Calculations on Sc substituting for Al at the metastable form of the coincidence interface of Al3Sc(111) with N-terminated wurtzite AlN(000-1) (most favourable site, a single antisite atom per 1.16 nm², 4:13 in-plane cell ratio, misoriented by 13.9°, AlN strained 3.2%/3.2%) with r2SCAN (remark: an idealized interface, with no sites tried inside the AlN; the clean interface may be only metastable) yield a nearest-neighbor Sc-N distance from the antisite atom of 2.09 Å, a nearest-neighbor Sc-Al distance from the antisite atom of 2.73 Å, a Sc antisite Hirshfeld magnetic moment of 0.00 μB and a Voronoi cell volume of the Sc antisite atom of 19.2 Å3. With r2SCAN, we obtain for Sc substituting for Al at the coincidence interface of Al3Sc(111) with N-terminated WC-type TaN(0001) (most stable site, one antisite atom per 0.87 nm², matched at 1:4 surface cells, rotated by 0°, TaN strained by -1.6% and -1.6%) (remark: an idealized interface, with no sites tried inside the TaN) a nearest-neighbor Sc-N distance from the antisite atom of 2.10 Å, a nearest-neighbor Sc-Al distance from the antisite atom of 2.87 Å, a Sc antisite Hirshfeld magnetic moment of 0.00 μB and a Voronoi cell volume of the Sc antisite atom of 13.7 Å3.